Within r2SCAN+rVV10, orthorhombic Ba<sub>3</sub>PtSe<sub>2</sub> (No. 71) is found to have a mean electron mass of 0.76 electron masses. Within r2SCAN meta-GGA, LaY3Au2 (Pmc21) is found to have an electrons per atom (filled shells, Au 5d) of 9.5 and a band centre from the Fermi level (filled shells, Au 5d) of -5.04 eV. Within r2SCAN+rVV10, Gd2H2I3Cl (P3m1) is found to have a field gradient Vzz (Cl) of -0.63 ×10²¹ V/m², a field gradient's asymmetry (Cl) of 0.01, a quadrupole coupling size (Cl) of 1.25 MHz and a highest NQR line (Cl) of 0.624 MHz. hexagonal Nb<sub>4</sub>SbS<sub>8</sub> (No. 194) was studied in r2SCAN meta-GGA, where its unscreened plasma energy of free electrons equals 1.98 eV, its least unscreened plasma energy over polarisations equals 0.60 eV, its lowest plasmon equals 20.68 eV, its sunlight absorbed by an opaque piece equals 64 %, its daylight through a 10 nm film equals 37 % and its width of hyperbolic range equals 0.19 eV. Within r2SCAN meta-GGA, orthorhombic Sr<sub>2</sub>Rh<sub>4</sub>Sb<sub>3</sub> (No. 64) is found to have a plasma frequency of 3.00 eV, a rms Fermi velocity of 3.39 ×10⁵ m/s, a resistivity times mean free path of 20.5 ×10⁻¹⁶ Ω m², a lowest plasma frequency of 2.47 eV, a highest plasma frequency of 3.43 eV and a resistivity times mean free path along best axis of 15.6 ×10⁻¹⁶ Ω m². Within r2SCAN+rVV10, tetragonal Hg<sub>2</sub>SiTe<sub>4</sub> (No. 82) is found to have an electron mass (in the ab plane) of 0.13 m_e and an electron mass (along c) of 0.19 m_e. Within r2SCAN+U, monoclinic SnWF<sub>5</sub> (No. 15) is found to have a gap slope with pressure of -3.2 meV/GPa, a calculated gap slope with log volume of 0.07 eV, a calculated least direct gap slope with log volume of 0.08 eV, a log moment slope with log volume of 0.01 and a hydrostatic bulk modulus of 23.4 GPa. tetragonal MgRhAg<sub>2</sub> (No. 123) was studied in r2SCAN meta-GGA, where its interband ε2 (3 eV) equals 12 and its interband ε2 (5 eV) equals 4.0. Within r2SCAN meta-GGA, Li7VAs4 (C2/c) is found to have a hole mass (along b) of 0.76 m_e, a hole mass (at 6° from a) of 1.9 m_e and a hole mass (at 6° from the normal to the ab plane) of 2.4 m_e. Mg5ZnSn (P4/mmm) was studied in r2SCAN meta-GGA, where its electrons per atom (filled shells, Zn 3d) equals 10, its band centre from the Fermi level (filled shells, Zn 3d) equals -7.66 eV, its electrons per atom (filled shells, Sn 5s) equals 1.8, its band centre from the Fermi level (filled shells, Sn 5s) equals -7.77 eV, its electrons per atom (filled shells, Sn 5p) equals 4.4 and its band centre from the Fermi level (filled shells, Sn 5p) equals -2.92 eV. Within r2SCAN meta-GGA, Ba3Ag3Au (C2/m) is found to have an electrons per atom (filled shells, Ba 5p) of 6.0, a band centre from the Fermi level (filled shells, Ba 5p) of -14.36 eV, an electrons per atom (filled shells, Ag 4d) of 9.9, a band centre from the Fermi level (filled shells, Ag 4d) of -4.93 eV, an electrons per atom (filled shells, Au 5d) of 9.8 and a band centre from the Fermi level (filled shells, Au 5d) of -4.50 eV. Within r2SCAN meta-GGA, trigonal K<sub>3</sub>Nb<sub>3</sub>O<sub>6</sub>(BO<sub>3</sub>)<sub>2</sub> (No. 157) is found to have an electron mass (in the ab plane) of 1.1 m_e and an electron mass (along c) of 0.48 m_e. PbSbO2Cl (Cmcm) was studied in r2SCAN meta-GGA, where its elastic constant (C11) equals 119 GPa, its elastic constant (C12) equals 32.6 GPa, its elastic constant (C13) equals 31.0 GPa, its elastic constant (C22) equals 60.6 GPa, its elastic constant (C23) equals 33.8 GPa and its elastic constant (C33) equals 177 GPa. Within r2SCAN+U, CuTa2(P2O7)3 (P21/c) is found to have an energy of formation of -2.5 eV per atom. monoclinic Ca<sub>2</sub>Rh<sub>2</sub>As (No. 15) was studied in r2SCAN meta-GGA, where its width of hyperbolic range equals 0.00 eV and its mean interband ε2 from 800 to 2500 nm equals 28. orthorhombic UMnAl<sub>2</sub> (No. 63) was studied in r2SCAN meta-GGA, where its field gradient Vzz (Mn) equals 9.30 ×10²¹ V/m², its field gradient's asymmetry (Mn) equals 0.37, its quadrupole coupling size (Mn) equals 74.2 MHz, its highest NQR line (Mn) equals 21.7 MHz, its field gradient Vzz (Al) equals 0.76 ×10²¹ V/m² and its field gradient's asymmetry (Al) equals 0.51. Within r2SCAN+U, triclinic MgCrV(PO<sub>4</sub>)<sub>2</sub>F<sub>2</sub> (No. 2) is found to have an electron mass (along b) of 1.1 m_e. Within r2SCAN meta-GGA, tetragonal ScNbCoRu (No. 99) is found to have a mean Bader basin volume (Sc) of 10.4 Å³, a mean Bader basin volume (Nb) of 13.9 Å³, a mean Bader basin volume (Co) of 17.4 Å³ and a mean Bader basin volume (Ru) of 21.0 Å³. Within r2SCAN meta-GGA, orthorhombic FeCu<sub>6</sub>Zn<sub>5</sub> (No. 65) is found to have a plasma frequency of 6.93 eV, a rms Fermi velocity of 8.44 ×10⁵ m/s, a resistivity times mean free path of 10.4 ×10⁻¹⁶ Ω m², a lowest plasma frequency of 6.58 eV, a highest plasma frequency of 7.26 eV and a resistivity times mean free path along best axis of 9.40 ×10⁻¹⁶ Ω m². Within r2SCAN+U, rhombohedral Pb<sub>8</sub>MnSi<sub>6</sub>O<sub>21</sub> (No. 167) is found to have a field gradient Vzz (Mn) of -3.26 ×10²¹ V/m², a field gradient's asymmetry (Mn) of 0.00, a quadrupole coupling size (Mn) of 26.0 MHz, a highest NQR line (Mn) of 7.79 MHz, a field gradient Vzz (Si) of 2.25 ×10²¹ V/m² and a field gradient's asymmetry (Si) of 0.35. Within r2SCAN meta-GGA, monoclinic Au<sub>5</sub>ZnAl<sub>2</sub> (No. 15) is found to have a states at the Fermi level per eV per atom of its element (Au 5d) of 0.083, a states at the Fermi level per eV per atom of its element (Zn 3d) of 0.009 and a states at the Fermi level per eV per atom of its element (Al 3p) of 0.38. triclinic La<sub>2</sub>Ti<sub>3</sub>O<sub>9</sub> (No. 2) was studied in r2SCAN meta-GGA, where its mean Bader basin volume (La) equals 18.4 Å³, its mean Bader basin volume (Ti) equals 7.5 Å³ and its mean Bader basin volume (O) equals 14.0 Å³. Within r2SCAN meta-GGA, orthorhombic Sr<sub>2</sub>RhPdGa<sub>4</sub> (No. 38) is found to have a shear modulus of 27.7 GPa, a Young's modulus of 71.9 GPa, a Poisson ratio of 0.30, a density of 6.40 g/cm³, a hydrostatic bulk modulus of 56.2 GPa and a universal anisotropy index of 0.84. Within r2SCAN+rVV10, Y4BiSb2Se (P2/m) is found to have an energy of formation of -1.5 eV per atom.